DFT results

| Compound | Case | Functional | Remark | Result |
|---|---|---|---|---|
| amorphous SiO2 with 4.1 OH per nm² | reaction OH* + OctPO3H2 → C8H18O3P* + H2O (OctPO3H2 = octylphosphonic acid), 2.90 nm² cell | optB88-vdW//r²SCAN+rVV10 | r2SCAN+rVV10 missed its lab check on barriers; one patch of a glass that a learned potential made; the slab has a lower form | barrier height measured from the adsorbed state 1.12 eV; transition-state energy relative to the separated reactants -0.91 eV |
| Cu(111) (clean surface) | reaction HfI4 → HfI3* + I*, 0.88 nm² cell | RPBE//r²SCAN+rVV10 | r2SCAN+rVV10 missed its lab check on barriers | barrier height measured from the adsorbed state 0.07 eV; transition-state energy relative to the separated reactants 0.12 eV |
| bare anatase TiO2(101) | etch step (*F)(*O)TiF3 → the surface without it + TiF4(g) (TiF4 leaving; once the site has reacted with 4 HF), 1.16 nm² cell | rev-vdW-DF2//r²SCAN+rVV10 | not checked against measurements; the products lie above the transition state; the saddle covers only part of the step | ΔE‡ from an intermediate 0.31 eV; overall barrier height with desorption, max(E$_{j}$ − E$_{i}$) for state j after state i 1.36 eV |
| amorphous HfO$_{2}$ surface with an OH density of 6.7 nm⁻² | reaction C3H9OSi* + H2O → C3H10OSi + OH* at a full inhibitor layer of hexamethyldisilazane (bound by SiMe3(NHSiMe3) + H* → SiC3H9* + SiC3H11N; 2.5 per nm²), 1.19 nm² cell | ωB97M-V//r²SCAN+rVV10 | r2SCAN+rVV10 missed its lab check on layers' densities and losses; one patch of a glass that a learned potential made | barrier height measured from the adsorbed state 1.17 eV; transition-state energy relative to the separated reactants 0.15 eV; adsorbed-product state energy with respect to the isolated reactants -0.10 eV; reaction energy including product desorption, relative to the separated reactants 0.55 eV; product desorption energy 0.66 eV |
| Br-terminated Si(111) with one Br per top-layer Si atom | etch step (*Si)2SiBr2 → the surface without it + SiBr2(g) (SiBr2 leaving; once the site has reacted with 1 HBr), 1.15 nm² cell | rev-vdW-DF2//r²SCAN+rVV10 | r2SCAN+rVV10 missed its lab check on barriers; includes the strain of a crowded layer; other bonds change too | barrier height 0.62 eV; E$_{a}$,rev (from the adsorbed products) 0.65 eV; overall barrier height with desorption, max(E$_{j}$ − E$_{i}$) for state j after state i 0.62 eV |
| hydrogen-passivated silicon (110) surface outside the reaction site | reaction GeH3* → GeH* + H2(g) (elimination from an adsorbed fragment; the group's H leaves with one of its own H atoms) at two bonded surface atoms (Ge-GeH3 and Ge-H), 1.25 nm² cell | r²SCAN+rVV10 | not checked against measurements; a higher saddle may lie on the way; the saddle covers only part of the step; the surface rearranged as it relaxed | forward activation energy 1.75 eV; activation energy of the reverse reaction starting from the adsorbed products 0.29 eV |
| β-Si$_{3}$N$_{4}$(0001) slab whose surface carries 6.0 F atoms and 6.0 NH species per nm² | ligand transfer F* + Al(CH3)3 → CH3* + AlF(CH3)2, which hands CH3 to a top Si atom (originally bonded to 3 N and 1 F), 1.50 nm² cell | HSE06-D3(BJ)//r²SCAN+rVV10 | r2SCAN+rVV10 missed its lab check on barriers; a higher saddle may lie on the way | barrier height measured from the adsorbed state 1.50 eV; transition-state energy relative to the separated reactants 0.74 eV; E$_{a}$,rev (from the adsorbed products) 1.76 eV; overall barrier height with desorption, max(E$_{j}$ − E$_{i}$) for state j after state i 1.50 eV |
| non-crystalline HfAl$_{2}$O$_{5}$ | reaction Al-O + H2O → Al-OH + H-O of one molecule with one Al-O bond, at one 1.77 Å bond picked as typical, with the attacked Al bonded to 4 O, and the leaving O to 2 Al and 1 Hf at angles of 113° and 142° to the bond | rev-vdW-DF2 on r²SCAN+rVV10 geometries | barely checked against measurements; a learned potential made the glass; other bonds change too; probably about 0.2 eV too low, to judge by coupled cluster on molecules; the search is unsure in glasses with a metal; includes the molecule's move from another atom, where it may react more easily; the attacked bond doesn't fully break; a higher saddle may lie on the way | E$_{act}$ with respect to the molecule's most favorable state next to the bond 0.83 eV |
| amorphous Al$_{2}$O$_{3}$ surface with an OH density of 7.2 nm⁻² | reaction C3H4F3S* + H* → CF3C2H4SH at a full inhibitor layer of CF3C2H4SH (bound by CF3C2H4SH + OH* → C3H4SF3* + H2O; 2.7 per nm²), 1.11 nm² cell | optB88-vdW//r²SCAN+rVV10 | r2SCAN+rVV10 missed its lab check on layers' densities and losses; one patch of a glass that a learned potential made; the slab has a lower form | barrier height 0.20 eV; reaction energy to the adsorbed products 0.16 eV; overall reaction energy to the desorbed, non-interacting products 1.33 eV; product desorption energy 1.17 eV |
| bare Ru(0001) | reaction HfCp(OMe)3 → C8H13HfO3* + H* (by C-H scission; HfCp(OMe)3 = (cyclopentadienyl)trimethoxohafnium), 1.01 nm² cell | rev-vdW-DF2//r²SCAN+rVV10 | r2SCAN+rVV10 missed its lab check on barriers; crowded by its periodic images | barrier height measured from the adsorbed state 0.54 eV; transition-state energy relative to the separated reactants -1.84 eV |
| AlN(0001), with NH2 on three in four of the top Al atoms and NH3 on the rest, carrying the product of N-H* + Mo(NtBu)2(NMe2)2 → N-Mo(NtBu)2(NMe2)* + HNMe2 | reaction Mo(NtBu)2(NMe2)* + H2 → MoH(NtBu)(NHtBu)(NMe2)*, 1.00 nm² cell | ωB97M-V//r²SCAN+rVV10 | not checked against measurements; the polar slab has an unscreened field; the precursor's own reaction is doubtful | barrier height measured from the adsorbed state 2.14 eV; transition-state energy relative to the separated reactants 2.01 eV; adsorbed-product state energy with respect to the isolated reactants 0.59 eV |
| TiN(111) with NH adsorbed at full coverage in the would-be N positions of the next layer | reaction N-H* + Ru(EtCp)2 → N-Ru(EtCp)* + EtCpH (Ru(EtCp)2 = bis(ethylcyclopentadienyl)ruthenium), 0.93 nm² cell | r²SCAN+rVV10 | this method missed its lab check on barriers; a structure isn't fully relaxed; crowded by its periodic images; the path was followed in a higher electronic state | barrier height measured from the adsorbed state 3.22 eV; transition-state energy relative to the separated reactants 2.21 eV |